Simulation summary

AlN(10-10), with one F on each top Al and one H on each top N, after adsorbing 4.3 HF per nm², reaction HF(g) → HF(surface, split or whole), 0.93 nm² cell by rev-vdW-DF2//r2SCAN+rVV10 (remark: not checked against measurements; a rebuilt layer, which a real surface needn't reach) -> mean reaction energy (from zero up to this coverage) -1.01 eV, mean reaction energy (from 2.2 per nm² up to this coverage) -1.10 eV
quartz (SiO$_{2}$) [P3$_{2}$21, #154], interstitial Au atom ($\mathrm{Au_{i}}$), spin state with total moment 0 μB for defect charge +1 and 1 μB for defect charge 0 by DD-r2SCAN (remark: one charge is never the lowest (negative U); such values missed their lab check) -> relaxation energy (charge +1, from the geometry of charge 0) 1.78 eV, Huang Rhys factor (charge +1, from the geometry of charge 0) 85, effective phonon energy (charge +1, along the +1/0 configuration coordinate) 18 meV, relaxation energy (charge 0, from the geometry of charge +1) 2.10 eV, Huang Rhys factor (charge 0, from the geometry of charge +1) 120, effective phonon energy (charge 0, along the +1/0 configuration coordinate) 15 meV
zirconium ad-atom on a single freestanding sheet of 2H-phase MoS$_{2}$ by dielectric-dependent range-separated hybrid r2SCAN (remark: a further charge may be stable) -> most stable charge with Fermi level in mid gap 1 e, highest stable charge 2 e, lowest stable charge -1 e
NO* → N* + O* on Al-terminated Al$_{3}$Ta(110) by RPBE//rev-vdW-DF2 (remark: not checked against measurements) -> reaction energy (each species adsorbed separately) -3.01 eV
Ce-substituted Pbca Hf$_{0.5}$Zr$_{0.5}$O$_{2}$ (antipolar orthorhombic), Ce/(all cations) = 6.25%, lattice-matched to the polar phase's (001) plane under +2% biaxial strain, own minimum-energy orientation, cation disorder from a single Hf$_{15}$Zr$_{15}$Ce$_{2}$O$_{64}$ SQS by r2SCAN+rVV10 (remark: not checked against measurements) -> shortest edge of the pseudocubic cell 4.961 Å, middle edge of the pseudocubic cell 5.168 Å, longest edge of the pseudocubic cell 5.376 Å
bond scission of adsorbed CF$_{2}$ that gives CF* and F* on copper (111) by RPBE//rev-vdW-DF2 (remark: not checked against measurements) -> reaction energy (each species adsorbed separately) -0.17 eV
single Ta adatom on suspended monolayer 1H (trigonal prismatic) MoS$_{2}$ with one Mo site occupied by Re by RPBE on r2SCAN+rVV10 geometries (remark: the same calculation in r2SCAN+rVV10 missed its lab check) -> energy relative to the free atom (at the transition state for passing through) -2.08 eV, energy relative to an adatom on the pristine sheet (at the transition state for passing through) 0.23 eV
amorphous Si$_{3}$N$_{4}$ with 4.3 NH$_{2}$ and 4.3 NH per 100 Å² of surface, Co(CO)3(NO) adsorbed, simulation cell cross-section 1.16 nm² by r2SCAN+rVV10 (remark: one patch of a glass that a learned potential made; the reference surface relaxed to a lower form; the slab has a lower form) -> change in the cell's dipole moment on adsorption (positive if its positive end points outward) -0.14 e Å, zero-point correction to the adsorption energy 0.02 eV, harmonic entropy of adsorption (250 °C, 1 bar) -169 J/(mol K)
ZrO$_{2}$ (polar orthorhombic Pca2₁) doped with Dy on 12.5% of the cation sublattice and charge-balanced by vacancies on 3.12% of O sites, mechanically free, single Zr$_{28}$Dy$_{4}$O$_{62}$ SQS, monodomain, long axis as 1, polarization as 3, sign of P taken from the fluorite reference by HSE (remark: not checked against measurements; a more distorted form of the stress-free polar phase is lower) -> elastic constant C11 325 GPa, elastic constant C22 369 GPa, elastic constant C33 382 GPa, elastic constant C23 132 GPa, elastic constant C13 106 GPa, elastic constant C12 131 GPa
oxygen interstitial close to the SiO$_{2}$/Si$_{3}$N$_{4}$ interface, within amorphous SiO$_{2}$, 1.9 Å off interface 1, attached to 2 Si in charge state q = +2, to 2 Si in charge state q = -2 by TASK (remark: one site in one model; a metastable level in HSE06; includes a wider rearrangement of the stack; the same calculation in HSE06 missed its lab check) -> transition level above valence band of amorphous Si3N4 (-1/-2) 0.79 eV
amorphous TiO$_{2}$ with 4.1 OH per 100 Å² of surface, reaction O-H* + MoCp2H2 → O-MoH2(C5H5)* + CpH (MoCp2H2 = bis(cyclopentadienyl)dihydridomolybdenum), 1.46 nm² periodic slab, gas held at 10 Pa by transition-state theory on optB88-vdW//r2SCAN+rVV10 (remark: r2SCAN+rVV10 missed its lab check on sticking probabilities; a lower path may exist; one patch of a glass that a learned potential made; with estimated vibrations) -> log10 of the net rate per site in s⁻¹, ignoring competing reactions (150 °C) -4.3, log10 of the net rate per site in s⁻¹, ignoring competing reactions (250 °C) -1.3, log10 of the net rate per site in s⁻¹, ignoring competing reactions (350 °C) -0.9, log10 of the net rate per site in s⁻¹, ignoring competing reactions (450 °C) -1.0
hydroxylated monoclinic HfO2(-111), with 2.3 terminal OH and 2.3 bridging OH per nm², Hf atom (in HfI3; bonded to 3 I, and to 3 O of the surface) of reacted HfI4 (split into HfI3 (on Hf and O) and I (on Hf)), coverage 0.76 per nm² by PBEsol ΔSCF on r2SCAN+rVV10 geometries (remark: its lab check passed, but had no case like this; its calibration, in a metal, may not carry over; other products may be lower; less sure for a transition metal in a compound) -> core-level Hf 4f7/2 binding energy (from the vacuum level of the adsorbate-free surface, calibrated to one measured line) 21.47 eV
gas-phase reaction LaCp3(NCMe) → LaCp3 + MeCN, NCMe: acetonitrile by PBE0-D3(BJ) -> La-N distance to the leaving ligand in the reactant 2.675 Å, total Wiberg-Mayer bond order to the leaving ligand 0.32, relaxed force constant of the bond that breaks 49 N/m, Bader charge on the leaving ligand in the reactant 0.02 e, electronic dissociation energy to unrelaxed fragments 73 kJ/mol
bare Ru(0001), reaction Et2S2 → C2H5S* + C2H5S* (Et2S2 = diethyl disulfide), 1.01 nm² cell, gas at 10 Pa by transition-state theory on rev-vdW-DF2//r2SCAN+rVV10 (remark: this method missed its lab check on sticking probabilities; an upper limit; no saddle was found) -> log10 of the net rate per site in s⁻¹, ignoring competing reactions (150 °C) 4.4, log10 of the net rate per site in s⁻¹, ignoring competing reactions (250 °C) 4.3, log10 of the net rate per site in s⁻¹, ignoring competing reactions (350 °C) 4.3, log10 of the net rate per site in s⁻¹, ignoring competing reactions (450 °C) 4.2
F⁻ + MoH$_{2}$F⁺ (rearranged) ion-pair channel of gas-phase MoH$_{2}$F$_{2}$ under electron impact by PBE0-D3(BJ)//ωB97X-D3(BJ) (remark: not checked against measurements; a ground state's spin is unsure) -> thermochemical threshold energy at 0 K 10.22 eV
Li [Fm-3m, #225] by r²SCAN -> lattice constant a 4.3806 Å [expt.: a = 4.41 Å (A1, produced by deformation at low temperature)]
SiI$_{2}$OC(CH$_{3}$)(CHC(CH$_{3}$)(O))(ads) on IrSi(011) with Si surface termination (axis convention b < a < c) by rev-vdW-DF2 -> O-Si bond length within the adsorbate 1.65 Å, longest Si-I bond length within the adsorbate 2.77 Å
S-substituted InAs (F-43m, 3.12% S occupancy on the As site, 5.6×10²⁰ cm⁻³), periodic doping, neutral charge state, lattice vectors held at pristine r2SCAN+rVV10 values, SOC off by LAK on r2SCAN geometries (remark: the same calculation in HSE06 missed its lab check) -> theoretical change in the band gap (undoped host with as many electrons in jellium) -0.007 eV
adatom of W on free-standing monolayer WS2 (2H) under 2% biaxial compression by HSE (remark: the same atoms are lower as another defect; not checked against measurements) -> binding energy of the free neutral atom to the sheet (positive if bound) 0.70 eV
reactant complex of the gas-phase ligand exchange AlCl3 + Al(N(CH3)2)3 → Al(N(CH3)2)Cl2 + Al(N(CH3)2)2Cl, spin-zero state by PW6B95-D3(BJ)//ωB97X-D3(BJ) (remark: not checked against measurements) -> enthalpy at 298 K relative to the separated reactants -48.5 kJ/mol
amorphous In-Ga-Zn oxide (In:Ga:Zn = 1:1:2), Ga atom (bonded to 4 O; 3.68 Å from the defect) at interstitial H (charge -1; as a hydroxyl; nearest metals Zn at 2.3 Å, Zn at 2.4 Å, In at 2.5 Å, Zn at 2.8 Å and Zn at 3.1 Å) by r²SCAN (remark: such values missed their lab check; a learned potential made the glass; metals trap two of the electrons, and in HSE06 such forms are almost never as stable as charge +1) -> quadrupole coupling C_Q of ⁷¹Ga 18.4 MHz, field-gradient asymmetry η 0.84
amorphous gallium zinc oxide with an atomic Ga:Zn ratio of 1:5, O atom (neighbours Zn at 1.95 Å (which has 4 O), Zn at 1.95 Å (4 O), Ga at 2.08 Å (4 O), Zn at 2.11 Å (5 O); 3.87 Å from the defect) at an O vacancy holding one H (charge -1; as H on metal; the missing O was bonded to 1 Ga and 3 Zn; nearest metals Zn at 1.4 Å, Zn at 1.9 Å, Zn at 2.0 Å, Ga at 2.3 Å and Zn at 3.3 Å) by HSE06 ΔSCF on r2SCAN geometries (remark: not checked against measurements; a learned potential made the glass; it may ionize in a larger cell; metals trap two of the electrons, and in HSE06 such forms are almost never as stable as charge +1; without the cell's charged background, about 0.2 eV higher per unit of positive charge) -> core-level O 1s binding-energy shift (relative to its element's mean in the defect-free film) -1.22 eV
the reaction BBr2* → BBr* + Br* on Mo(110) by harmonic transition-state theory on RPBE//rev-vdW-DF2 (remark: no saddle, as the path falls straight to the products; a reactant or product has no intact minimum) -> log10 of the backward rate constant in s⁻¹ (300 °C, per site at unit coverages) 2.2
HfZrO4 [Pc], Ti on Hf's site, polar orthorhombic phase, Hf and Zr in alternate (001) planes, charge -2, spin 1, about C1 symmetry, nucleus: O with 2 Zr at 2.11 to 2.18 Å, 1 Hf at 2.18 Å and 1 Ti at 2.19 Å, 2.19 Å from the atom with the most spin by r2SCAN on HSE06 geometries -> quadrupole coupling eQVzz/h of ¹⁷O -1.11 MHz, net spin on the atom (in its Voronoi cell) 0.028 electrons
Mg$_{3}$Ni$_{2}$Ga [Fd-3m, #227], r2SCAN-relaxed structure by LAK + Boltzmann transport with a constant relaxation time (remark: the same calculation in r2SCAN missed its lab check on Hall coefficients for a constant mean free path) -> ordinary weak-field Hall coefficient at 295 K (negative if electron-like) 0.009 ×10⁻¹⁰ m³/C
HBr on clean Ta-terminated θ-TaN(0001), molecular adsorption, coverage 1.12 nm⁻² by r2SCAN+rVV10 (remark: the surface is metastable, as it has a lower form; at best metastable, as a reacted form is lower in r2SCAN+rVV10) -> shortest bond from adsorbate Br to surface Ta 2.70 Å, largest change in Br-H bond length on adsorption 0.049 Å
Ge(100)-(2×1), with one H on each dimer atom, etch step (*Ge)2(*GeH)GeH + NH3(g) → (*Ge)2GeH(NH2) + *GeH2 (NH3 breaking the Ge-Ge dimer bond), 1.28 nm² cell by r2SCAN+rVV10 -> zero-point correction to the activation barrier (from the adsorbed state) 0.03 eV, zero-point correction to the transition-state energy (relative to the separated reactants) 0.07 eV, zero-point correction to the adsorption energy before reaction 0.04 eV, zero-point correction to the reaction energy (from the separated reactants to the product) -0.05 eV
C2 adsorbed on Co/Si-terminated CoSi(100) precovered with 13.7 Si per nm², 1.17 nm² cell by r2SCAN+rVV10//rev-vdW-DF2 (remark: the same calculation in rev-vdW-DF2 missed its lab check on clean surfaces; the surface itself rearranges; the layer rearranges into a higher form than its reference, and a lower one may exist; the slab's lower magnetic state isn't used) -> formation energy (against CH4(g) and H2(g)) 4.64 eV, change in adsorption energy from the clean surface (positive if weaker) 0.51 eV
tetragonal (P42/nmc) HfO2 with Al on 12.5% of the cation sites, Ti on 6.25% of the cation sites and compensating vacancies on 3.12% of the O sites, stress-free, one quasi-random Hf26Al4Ti2O62 cell by r²SCAN (remark: not checked against measurements; the tetragonal cell is distorted, and is tetragonal only on average) -> mean optical permittivity 4.56
atomic Cl on the mixed Al/Co-terminated CoAl(110) surface by optB88-vdW//rev-vdW-DF2 (remark: the same calculation in rev-vdW-DF2 missed its lab check on binding energies) -> harmonic free energy of adsorption at 10 Pa (200 °C) -2.74 eV, harmonic free energy of adsorption at 10 Pa (300 °C) -2.53 eV, harmonic free energy of adsorption at 10 Pa (400 °C) -2.32 eV
beryllium-doped cubic rocksalt Al$_{0.75}$Sc$_{0.25}$N (12.5% of cation sites) with a compensating nitrogen deficiency of 4.17% of the N sites, no applied stress, one SQS realization with cell contents Al$_{30}$Sc$_{12}$Be$_{6}$N$_{46}$ by DFT-LDA (remark: the same calculation in HSE06 missed its lab check) -> theoretical band gap (counting any defect levels) 1.7 eV
180° wall between polar domains on the (11-20) plane of wurtzite Al$_{0.333}$Ga$_{0.667}$N, armchair-type inversion domain boundary, one disorder realization with 240 sites by r2SCAN+rVV10 -> lattice constant a (of a single domain) 3.151 Å, lattice constant c (of a single domain) 5.115 Å